Computed values

LDA predicts that the (11-20) surface of Zr2In (P63/mmc) (10.0 Å film) has a vacuum work function of 4.3 eV. r2SCAN+SOC gives a (101̄0)-oriented surface of SrAu₂Cu (R3̄m, No. 166) (thickness t = 6.4 Å) a vacuum work function of 3.7 eV. vdW-DF3-opt1 predicts that a (110)-oriented surface of Sc₅ZrIn₄ (P4/mmm, No. 123) (thickness t = 7.0 Å) has a vacuum work function of 4.0 eV. HSE06 gives a (110)-oriented surface of CrTiZrN₃ (I4mm, No. 107) (thickness t = 8.7 Å) a vacuum work function of 2.5 eV. HISS gives the (110) surface of Heusler ScCu2Ga (Fm-3m) (6.5 Å film) a vacuum work function of 4.1 eV. PBEsol predicts that the (110) surface of Fe2CoNi4 (I4/mmm) (5.2 Å film) has a vacuum work function of 4.9 eV. WC gives the (110) surface of Ti3Ru (P4/mmm) (4.3 Å film) a vacuum work function of 3.6 eV. HSE06 predicts that a (010)-oriented surface of Mn₃Fe₂Co (Cmm2, No. 35) (thickness t = 3.9 Å) (remark: doubtful) has a vacuum work function of 4.6 eV. r²SCAN gives a (001) slab of Au₄Ag₃In₂ (~8 Å thick, indexed on the ordered crystal's axes, outermost Ag replaced by Sn) a vacuum work function of 4.7 eV. LDA predicts that the (110) surface of V3Al (P4/mmm) (8.6 Å film) has a vacuum work function of 5.1 eV. r²SCAN predicts that the (001) surface of Pt2Au2Cu3 (P-1) (12.3 Å film) has a vacuum work function of 5.1 eV. r2SCAN+rVV10 predicts that the (001) surface of WCr (Imma) (8.5 Å film) has a vacuum work function of 5.0 eV. PBEsol predicts that a (010)-oriented surface of Cu₃SbTe₄ (Pmn2₁, No. 31) (thickness t = 14.6 Å) has a vacuum work function of 4.9 eV. HISS gives the (010) surface of Y6CuSe3S2 (C2/m) (11.9 Å film) a vacuum work function of 2.6 eV. vdW-DF3-opt1 gives a (010) film of WSi2C3 (about 14 Å thick (on the ordered crystal's own axes), with Sn for the outermost C) a vacuum work function of 4.2 eV. HSE06+D3(BJ) gives a sheet of Nb2CSSe (P3m1) (1 layer) (remark: doubtful) a vacuum work function of 5.1 eV.